## Tl₅Pd₁₉ in Pmm2
RPBE results
remark: +0.70 eV on another face
adsorption energy of OH by RPBE: 0.48 eV

## LuV6S8 in P-3m1
HSE06 results
theoretical band gap: 0.09 eV

## Fe2Al3 in C2/m
r²SCAN results
net magnetic moment: 0.00 μB/atom

## AlBaON in Cmce
r²SCAN+rVV10 results
net magnetic moment: 0.00 μB/atom

## VTlCs₂Se₄ in Fddd
r²SCAN+rVV10 results
density: 4.58 g/cm³
energy above competing phases: 41 meV/atom
cohesive energy: 3.50 eV/atom

## CaNi7Pt56 in Fm-3m, (111) surface
r²SCAN results
remark: on the CaNi3Pt12 side of (111), O next to Ca and Pt, H to Pt
energy of H2O's fragments side by side in r2SCAN: -0.78 eV

## ordered Ge₀.₅Si₀.₅Se₂ in P2₁, vacancy on the Se sublattice (V(Se))
the study of a defect in HSE06 (in r²SCAN+rVV10's lattice) results
defect's donor level by HSE06, below the conduction-band bottom: 2.08 eV
distance of the anion vacancy's deepest level from a band edge, by HSE06: 0.49 eV

## YZr4N4 in I4/m
r²SCAN results
volume: 14.0 Å³/atom